Simulation summary

Rb$_3$Se$_6$Sr$_2$U (C2/m, #12) by r2SCAN+rVV10 => sizes of spin moments (with spin-orbit coupling, U) 1.22 μB
AuBr$_4$Ca (P2$_1$/c, #14) by r2SCAN+rVV10 => sizes of spin moments (with spin-orbit coupling, Au) 0.37 μB